DFT results

amorphous In-Ga-Zn-O (In:Ga:Zn = 1:4:1), O atom (bonded to 1 In and 2 Ga; 2.60 Å from the defect) at an O vacancy holding one H (charge -1; as H on metal; the missing O was bonded to 2 Ga and 1 Zn; nearest metals Zn at 1.6 Å, Ga at 1.7 Å, Ga at 1.9 Å, Ga at 3.2 Å and Ga at 3.2 Å) / HSE06 on r2SCAN geometries (remark: such values missed their lab check; a learned potential made the glass; metals trap two of the electrons, and in HSE06 such forms are almost never as stable as charge +1) / ¹⁷O quadrupole coupling constant (C_Q) 2.97 MHz
amorphous Ga-Zn-O with Ga:Zn = 1:2, O atom (bonded to 1 Ga and 2 Zn; 3.22 Å from the defect) at an O vacancy with one H 2.4 Å away (charge -1; as H on metal; the missing O was bonded to 1 Ga and 3 Zn; the metals nearest to the vacant site are Zn at 1.6 Å, Ga at 1.8 Å, Zn at 2.0 Å, Zn at 2.5 Å and Zn at 3.5 Å) / HSE06 on r2SCAN geometries (remark: such values missed their lab check; a learned potential made the glass; metals trap two of the electrons, and in HSE06 such forms are almost never as stable as charge +1) / ¹⁷O quadrupole coupling constant (C_Q) 6.02 MHz
amorphous Ga-Zn oxide (Ga:Zn = 5:1), O atom (bonded to 3 Ga at 1.83 to 2.04 Å), defect-free, quenched sample 7 / LAK on r2SCAN geometries (remark: such values missed their lab check; a learned potential made the glass) / ¹⁷O quadrupole coupling constant (C_Q) 6.44 MHz